crystal & symmetry & system & functional & remark & result \\
\hline
hydroxylated α-cristobalite SiO2(101) (single silanols, 4.9 OH/nm²) & - & surface O atom (bonded to Si, and to In of the adsorbate; 0.3 Å below the adsorbate-free surface's top heavy atom) beside the adsorbed product of the step O-InMe2* + H2O → O-InMe(OH)* + CH4 (earlier: InMe3 binds at O-H and loses Me as CH4), adsorbed at an areal density of 0.61/nm² & r2SCAN ΔSCF on r2SCAN+rVV10 geometries & its lab check passed, but had no case like this; the product may have lower forms & oxygen 1s ionisation energy referred to the adsorbate-free surface's vacuum level after calibration against a single measured line 536.32 eV; O 1s chemical shift referenced to the substrate's own O 1s line -1.65 eV; O 1s CLS in the initial-state approximation, relative to the substrate peak -1.15 eV; final-state (screening) contribution to the O 1s binding energy shift from the substrate line -0.50 eV \\
polar orthorhombic (Pca21) Hf0.5Zr0.5O2 with Ti on 6.25% of the cation sites & - & (001) film, +1% biaxial strain, Hf15Zr15Ti2O64 SQS cell, homogeneous polarization switching with polar and spacer layers interchanged & r2SCAN+rVV10 & - & mean anion displacement relative to the cations 0.528 Å; average dynamical charge per anion along the switching path -1.92 e \\
Zr_Al substitutional defect at the 180° DW on (21-30) in wz-AlN & - & stepped IDB* (a kink each 2½ cells), propagating through movement of those kinks, net defect charge +1, one defect in each 82 Å² of wall & r2SCAN+rVV10 & not checked against measurements; uncorrected for its images' field, which can attract the wall & ΔE‡ of the domain-wall step through the defect, easier direction 0.704 eV; E_b (wall step through the defect, harder direction) 0.716 eV; highest overall energy barrier for domain-wall motion past the defect in the easier direction 1.114 eV; overall DW propagation barrier across the defect site (harder direction) 1.116 eV \\
InGaZnO4 quenched into the amorphous state at 270 K ps⁻¹ & - & O atom (bonded to 2 In, 1 Ga and 1 Zn; 2.81 Å from the defect) at an O vacancy (charge +2; the missing O was bonded to 1 In, 1 Ga and 1 Zn; nearest metals Zn at 2.0 Å, In at 2.3 Å, Ga at 2.5 Å, Zn at 3.1 Å and In at 3.3 Å) & LAK on r2SCAN geometries & such values missed their lab check; a learned potential made the glass & ¹⁷O NMR quadrupolar coupling parameter C_Q -2.71 MHz \\
IrCl2* → IrCl* + Cl* on Al/Ir-terminated IrAl(110) & - & - & r2SCAN+rVV10//rev-vdW-DF2 & this method puts whole depositions too far uphill & ΔE_rxn (species adsorbed separately) 0.11 eV \\
rhombohedral Sn4As3 & R-3m & DFT-r2SCAN optimised crystal structure & PBEsol + Boltzmann transport with a constant mean free path & the same calculation in r2SCAN missed its lab check; without dispersion, so weakly bound layers or chains may lie too far apart; the mean Hall coefficient's sign depends on the scattering that is assumed & ordinary Hall effect (OHE) coefficient in a weak a-axis magnetic field at 295 K (negative for electrons) 2.57 ×10⁻¹⁰ m³/C; 295 K low-field ordinary Hall coefficient (B along c, electrons negative, holes positive) 2.66 ×10⁻¹⁰ m³/C; 295 K ordinary Hall coeff. (low field, avg. over directions, − for electrons, + for holes) 2.60 ×10⁻¹⁰ m³/C \\
the gas-phase dissociative ionization e⁻ + TiCl4(OMe2) → TiCl3(OMe2) + Cl⁺ + 2 e⁻ & - & - & PBE0-D3(BJ)//ωB97X-D3(BJ) & not checked against measurements & thermochemical threshold at 0 K 16.01 eV \\
4H-SiC & P63mc & S on C's site, in its lowest form at each charge & r²SCAN & not checked against measurements & charge-state transition level (+2/+1) referenced to the VBM 2.01 eV; pressure derivative of the (+2/+1) level position above the valence-band maximum 3 meV/GPa; pressure coefficient of E_C − ε(+2/+1) -1 meV/GPa \\
calcium- and titanium-codoped wurtzite GaN, with 16.7% and 16.7% of cation sites occupied, respectively & - & (0001) film, equibiaxial strain +2%, one SQS realization, cell contents Ga32Ca8Ti8N48 & LDA & not checked against measurements & cell parameter a 3.335 Å; c-axis lattice constant 5.095 Å \\
the gas-phase reaction RhCl2 → RhCl + Cl & - & - & a collision-limit estimate on PBE0-D3(BJ) & not checked against measurements; spin-orbit coupling is treated only roughly & common logarithm of an upper bound on the high-pressure-limit rate constant in s⁻¹ at 200 °C -18.5; common logarithm of an upper bound on the high-pressure-limit rate constant in s⁻¹ at 300 °C -12.4; common logarithm of an upper bound on the high-pressure-limit rate constant in s⁻¹ at 400 °C -8.1 \\
As DB [one Al, one Ga, one In back-bonded] near the Al2O3/As-terminated In0.5Ga0.5As(001) interface & - & 1.1 Å into the In0.5Ga0.5As from interface 1, the upper As-terminated (001) face of In0.5Ga0.5As against Al2O3, total charge 0, reaction: among the atoms of As• + H2O, a step that breaks O-H and forms As-H & r²SCAN & one path at one site in one model; a more direct path may be much lower; may include a change elsewhere in the stack; not checked against measurements & energy at the top of the minimum-energy path relative to the unreacted neutral dangling bond and isolated H2O -0.23 eV \\
Ce-doped Pca21 ZrO2, 12.5% of cation sites, with (010)-layered dopants occupying adjacent cation planes in sequence & - & stress: 0, cell: Zr28Ce4O64, polarization switching: homogeneous, path: via tetragonal & r²SCAN & not checked against measurements & barrier height for polarization switching 21.2 meV per formula unit; ΔE(reversed − initial), same dopant site occupancy -0.2 meV per formula unit; half the switched polarization along c 44.1 μC/cm2 \\
hexagonal Re & P63/mmc & interstitial oxygen atom at an I₂-type stacking fault on (0001) & RPBE on r2SCAN geometries & not checked against measurements & ΔE_seg, most favourable site in the fault, negative values favouring segregation -0.074 eV \\
Si at the Σ9 (114)[1-10] symmetric tilt grain boundary in bcc W & - & substituting for W 1.4 Å from the boundary plane, one solute atom per 0.85 nm² & r²SCAN & this method missed its lab check & segregation energy relative to a substitutional site in bulk W (negative = favorable segregation) -0.72 eV \\
amorphous oxide with a metal composition of In:Ga:Zn = 1:1:4 & - & In atom (bonded to 5 O; 3.40 Å from the defect) at an O vacancy holding two H (charge +2; as one H on metal and a hydroxyl; the missing O was bonded to 1 In and 3 Zn; nearest metals Zn at 1.9 Å, Zn at 2.0 Å, Zn at 2.4 Å, In at 2.6 Å and Ga at 3.1 Å) & HSE06 on r2SCAN geometries & such values missed their lab check, which had only other elements; a learned potential made the glass & C_Q(¹¹⁵In) -291 MHz \\
polar o-phase (Pca21) HfO2 (111) film with 5 layers of metal ions and vacuum on both sides & - & polar axis ∥ c, 1×2 cell (90 Å²), OH⁻ adsorption on the (+) face and H⁺ adsorption on the (−) face, 1 each per cell & one-shot HSE06 on r2SCAN+rVV10 orbitals and geometries & not checked against measurements; sensitive to the arrangement of H; the k-mesh can miss a band edge & bulk-based EA of the positively polarized surface 1.14 eV; χ (bulk CBM, P⁻ surface) 2.05 eV \\
(110) surface of germanium with every outermost atom terminated by a single hydrogen atom & - & etch step (*Ge)(*GeH)2GeF + HF(g) + H2O(g) → (*Ge)(*GeH)GeF2 + *GeH2 + H2O(g) (HF breaking the Ge-Ge chain bond, with H2O as the proton's relay), periodic slab with a lateral area of 1.36 nm² & r2SCAN+rVV10 & - & newly formed Ge–F bond distance in the product state 1.76 Å; newly formed Ge–H bond distance in the product state 1.55 Å \\
bare TiN(100) & - & surface Ti atom (bonded to H and 5 N; 0.1 Å above the adsorbate-free surface's top heavy atom) beside reacted tBuCOOH (split into C5H9O2 (on Ti) and H (on Ti)), coverage 0.86 per nm² & RPBE ΔSCF on r2SCAN+rVV10 geometries & its lab check passed, but had no case like this; its calibration, in a metal, may not carry over; other products may be lower & titanium 2p3/2 electron binding energy below the Fermi level after calibration against a single experimental peak 454.95 eV \\
extra aluminum atom in H-free silicon oxycarbide glass containing 9% C & - & q = 0, mean over supercells & PBEsol on r2SCAN geometries & not checked against measurements; the glass is a bond-switching model; charge or spin leaves the guest in some cells & migration barrier over 10 Å from the lowest-energy site 2.83 eV \\
amorphous indium gallium zinc oxide (In:Ga:Zn = 1:3:6 in atomic ratio) with interstitial hydrogen & - & 154-atom cell, configuration 8 & DD-PBE0 + transition-state theory with r2SCAN prefactors & a learned potential made the glass; the activation energy is too high, to judge by measurements & log10 of the defect diffusion coefficient in cm²/s for charge state +1 at 100 °C -17.6; log10 of the defect diffusion coefficient in cm²/s for charge state +1 at 200 °C -14.0; log10 of the defect diffusion coefficient in cm²/s for charge state +1 at 300 °C -11.8; log10 of the defect diffusion coefficient in cm²/s for charge state +1 at 400 °C -10.2 \\
substitutional Be on the B site (Be_B) in freestanding monolayer h-BN & - & - & HSE06 & the conduction band edge is a weakly bound state; such values missed their lab check & charge-state transition level (0/-1) under the CBM 4.39 eV \\
the gas-phase abstraction Al(CH3)2Cl + OH → Al(CH2)(CH3)Cl + H2O & - & - & ωB97X-D3(BJ) & - & C–H interatomic distance for the bond that reacts in the first reactant 1.10 Å; MBO of the reacting C–H bond in reactant 1 0.93; Al partial charge in the first reactant (Hirshfeld scheme) 0.58 e; q(C) at the reaction center of reactant 1 (Hirshfeld) -0.31 e \\
amorphous Al2O3 (7.2 OH/nm²) & - & etch step *Al + *OH + HF(g) + H2O(g) → *Al-F + H2O(g) + H2O(g) (HF turning OH into H2O, with H2O as the proton's relay), lateral cell area of 1.11 nm² & HSE06-D3(BJ)//r2SCAN+rVV10 & not checked against measurements; one patch of a glass that a learned potential made; the surface is metastable, as it has a lower form & total adsorption energy of both molecules before reaction, negative if bound -1.50 eV; net reaction energy including product desorption, relative to the separated reactants -0.48 eV; lowest reaction energy found among the sites, separated reactants to separated products -0.69 eV; energy of the adsorbed product state with respect to the separated reactants -1.47 eV \\
polar orthorhombic (Pca21) ZrO2 with Gd on 6.25% of the cation sites and Nb on 6.25% of the cation sites & - & stress-free, one quasi-random Zr28Gd2Nb2O64 cell, uniform polarization reversal with the polar and spacer layers swapping roles & r2SCAN+rVV10 & this method missed its lab check; real films switch at far lower fields & forward intrinsic coercive field (maximum-slope estimate from the switching path) 7.8 MV/cm; intrinsic coercive field from max. dE/dP along the path, backward switching 9.3 MV/cm \\